DFT (PBEsol) gives the Ar_i^0 defect in Th3P4-type La3Te4 (28-atom cell) a density of electronic states g(E) within roughly 0.4 eV on either side of the Fermi level of 0.665 states/eV per atom.
DFT (PBEsol) predicts that the Pt_Y^0 defect (next to 5 Ga and 2 Pt) in Y4PtGa3 (Cm) (32-atom cell) (remark: doubtful: it relaxed to a cell whose proportions differ from the given one's by over 8%) has a density of electronic states g(E) within roughly 0.4 eV on either side of the Fermi level of 0.748 states/eV per atom.
hybrid DFT (HSE06) gives Sr substituting for Ca in CaIrAl4Si2 (P4/mmm) (1 in 4) a density of electronic states g(E) within roughly 0.4 eV on either side of the Fermi level of 0.173 states/eV per atom.
DFT (PBEsol) gives the Pb_In defect (6-fold site) in In7Sn3 (P63mc) (1 in 28) a density of electronic states g(E) within roughly 0.4 eV on either side of the Fermi level of 0.510 states/eV per atom.
DFT (r2SCAN) gives a neutral Ga vacancy (site 2 of 2) in MgIr4NiGa2 (P4/mmm) (32-atom cell) a density of electronic states g(E) within roughly 0.4 eV on either side of the Fermi level of 0.451 states/eV per atom, a spin polarisation of the electronic states near the Fermi level of 6.20 %, a total magnetic moment per cell of 7.682 μB and a maximum local spin moment of 1.113 μB.
DFT (PBEsol) gives Si substituting for Rh in RhSn2 (I4/mcm) (1 in 8) a density of electronic states g(E) within roughly 0.4 eV on either side of the Fermi level of 0.429 states/eV per atom.
r2SCAN+D3(BJ) predicts that Nb2Mo2S3Se5 (Cm) has a density of electronic states g(E) within roughly 0.4 eV on either side of the Fermi level of 0.326 states/eV per atom.
DFT (LDA) gives the Al_Nb^0 defect in NbAuAl2 (P4/mmm) (32-atom cell) a density of electronic states g(E) within roughly 0.4 eV on either side of the Fermi level of 0.435 states/eV per atom.
DFT (PBEsol) gives the B_N defect in V3Ga2N (P4132) (1 in 4) a density of electronic states g(E) within roughly 0.4 eV on either side of the Fermi level of 0.589 states/eV per atom.
DFT (r2SCAN) gives the Bi_Pb defect (8-fold site) in Th5Pb4 (P63/mcm) (1 in 16) a density of electronic states g(E) within roughly 0.4 eV on either side of the Fermi level of 0.759 states/eV per atom.
r2SCAN+SOC gives Ta4AgAu (P1) a density of electronic states g(E) within roughly 0.4 eV on either side of the Fermi level of 0.778 states/eV per atom.
DFT (PBEsol) predicts that the Ge_Si defect in FeCoSi (Pnma) (1 in 8) has a density of electronic states g(E) within roughly 0.4 eV on either side of the Fermi level of 1.095 states/eV per atom, a spin polarisation of the electronic states near the Fermi level of -31.35 %, a total magnetic moment per cell of 15.65 μB and a maximum local spin moment of 1.919 μB.
DFT (LDA) gives Pb substituting for Mg (site 3 of 3) in Mg3NbIr4 (P4/mmm) (1 in 12) a density of electronic states g(E) within roughly 0.4 eV on either side of the Fermi level of 0.211 states/eV per atom.
hybrid DFT (HSE06) gives the V_W^0 defect (next to 5 Mo and 3 W) in W4Mo3 (R3m) (28-atom cell) a density of electronic states g(E) within roughly 0.4 eV on either side of the Fermi level of 0.413 states/eV per atom.
HSE06+D3(BJ) predicts that NbTe3 (P21/m) has a density of electronic states g(E) within roughly 0.4 eV on either side of the Fermi level of 0.316 states/eV per atom.
DFT (LDA) predicts that Ti3NbN (R-3m) has a density of electronic states g(E) within roughly 0.4 eV on either side of the Fermi level of 0.716 states/eV per atom.